[r²SCAN] Ti3Cu2Al (space group P4/mmm): length of lattice vector a = 2.797 angstrom, cell parameter along the c axis = 11.27 angstrom
[r²SCAN] PtSe (space group Fm-3m): length of lattice vector a = 5.250 angstrom, volumetric mass density = 12.58 g/cm³, average nearest-neighbor distance = 2.625 angstrom, avg. distance from Se to its 6 NNs = 2.625 angstrom
[HSE06] NbCoGe (space group F-43m): length of lattice vector a = 5.636 angstrom, volumetric mass density = 8.330 g/cm³, average nearest-neighbor distance = 2.440 angstrom, avg. distance from Ge to its 4 NNs = 2.440 angstrom
[r²SCAN] TaNb5As2P4 (space group P1): length of lattice vector a = 3.374 angstrom, length of lattice vector b = 3.374 angstrom, cell parameter along the c axis = 17.52 angstrom
[r²SCAN] Cd6ZnSe3Te4 (space group Cm): length of lattice vector a = 14.81 angstrom, length of lattice vector b = 4.466 angstrom, cell parameter along the c axis = 13.36 angstrom, conventional-cell β = 95.69 °
[PBEsol] Au5Al2 (space group P-1), tin-on-aluminum substitution, 1 in 8: length of lattice vector a = 6.186 angstrom, length of lattice vector b = 6.368 angstrom, cell parameter along the c axis = 7.601 angstrom, mean distance between the dopant and its 9 nearest neighbours = 2.903 angstrom, volumetric strain based on volume per atom = 2.658 %
[r²SCAN] PtIn6 (space group P4/mmm), Pd substituting for Pt, 1 in 4: length of lattice vector a = 4.556 angstrom, cell parameter along the c axis = 8.264 angstrom, mean distance between the dopant and its 8 nearest neighbours = 2.795 angstrom, volumetric strain based on volume per atom = 0.149 %
[r²SCAN] AgAl7 (space group Fm-3m): length of lattice vector a = 8.019 angstrom
[r²SCAN] Cu4O3 (space group I41/amd), indium-on-copper substitution (4-fold site), 1 in 16: length of lattice vector a = 5.889 angstrom, cell parameter along the c axis = 9.929 angstrom, mean distance between the dopant and its 4 nearest neighbours = 2.109 angstrom, volumetric strain based on volume per atom = 3.826 %
[r²SCAN] PtS (space group P42/mmc), Cd substituting for Pt, 1 in 16: length of lattice vector a = 3.515 angstrom, cell parameter along the c axis = 6.150 angstrom, mean distance between the dopant and its 4 nearest neighbours = 2.558 angstrom, volumetric strain based on volume per atom = 1.732 %
[r²SCAN] FrKAg2Te2 (space group P-3m1): length of lattice vector a = 4.826 angstrom, cell parameter along the c axis = 10.53 angstrom
[r²SCAN] Sr3Fe2GaO9 (space group P-3m1), nickel-on-iron substitution, 1 in 6: length of lattice vector a = 5.399 angstrom, cell parameter along the c axis = 6.626 angstrom, mean distance between the dopant and its 6 nearest neighbours = 1.917 angstrom, volumetric strain based on volume per atom = -0.637 %
[r²SCAN] Sc4RhPd2Ga (space group R-3m): length of lattice vector a = 4.650 angstrom, cell parameter along the c axis = 22.83 angstrom
[r2SCAN+D3(BJ)] TaSn3S7Se (space group P3m1): length of lattice vector a = 3.608 angstrom, cell parameter along the c axis = 23.90 angstrom
[r²SCAN] In3Al3P4As2 (space group P3m1): length of lattice vector a = 4.066 angstrom, cell parameter along the c axis = 20.00 angstrom
[HSE06] beta-Ga2Se3 (space group Cc), Ca substituting for Ga (site 2 of 2), 1 in 20: length of lattice vector a = 6.814 angstrom, length of lattice vector b = 11.95 angstrom, cell parameter along the c axis = 6.698 angstrom, mean distance between the dopant and its 4 nearest neighbours = 2.815 angstrom, volumetric strain based on volume per atom = 1.912 %
[r²SCAN] Be2Zn5S4Se3 (space group R3m), bismuth-on-selenium substitution (site 1 of 3), 1 in 9: length of lattice vector a = 3.799 angstrom, cell parameter along the c axis = 66.17 angstrom, mean distance between the dopant and its 4 nearest neighbours = 2.543 angstrom, volumetric strain based on volume per atom = 1.603 %
[r²SCAN] Pt3Au (space group Pm-3m): length of lattice vector a = 3.985 angstrom
[r²SCAN] Sn5Ge5Si6 (space group P1): length of lattice vector a = 4.126 angstrom, length of lattice vector b = 7.220 angstrom, cell parameter along the c axis = 14.16 angstrom
[r²SCAN] RbAg3Te2 (space group P-3m1): length of lattice vector a = 5.915 angstrom, cell parameter along the c axis = 7.245 angstrom
[r²SCAN] Ti5Se8 (space group C2/m), sulfur-on-selenium substitution (site 3 of 3), 1 in 16: length of lattice vector a = 12.00 angstrom, length of lattice vector b = 7.199 angstrom, cell parameter along the c axis = 8.620 angstrom, mean distance between the dopant and its 4 nearest neighbours = 2.478 angstrom, volumetric strain based on volume per atom = -0.939 %
[r²SCAN] Zn3GeTe2F6 (space group C2): length of lattice vector a = 12.85 angstrom, length of lattice vector b = 7.031 angstrom, cell parameter along the c axis = 4.533 angstrom, conventional-cell β = 94.61 °
[r²SCAN] LaTiNO2 (space group I212121), chlorine-on-oxygen substitution (5-fold site), 12.5% Cl: length of lattice vector a = 5.661 angstrom, length of lattice vector b = 5.706 angstrom, cell parameter along the c axis = 8.123 angstrom, mean distance between the dopant and its 2 nearest neighbours = 2.343 angstrom, volumetric strain based on volume per atom = 6.577 %
[r²SCAN] MnCo2Sn (space group P4/mmm): length of lattice vector a = 4.131 angstrom, cell parameter along the c axis = 3.114 angstrom